r2SCAN+rVV10 run on clean W(110) surface, reaction HfCp(NMe2)3 → C11H22HfN3* + H* (by C-H scission; HfCp(NMe2)3 = (cyclopentadienyl)tris(dimethylamido)hafnium) at a full inhibitor layer of benzotriazole (bound by benzotriazole → C6H5N3*; 2.0 per nm²), less one molecule per cell,, 1.48 nm² cell finished: partial charge of the reacting W atom at the transition state from Bader analysis = 0.22 e, partial charge of the reacting C atom at the transition state from Bader analysis = -0.46 e, partial charge of the reacting H atom at the transition state from Bader analysis = -0.12 e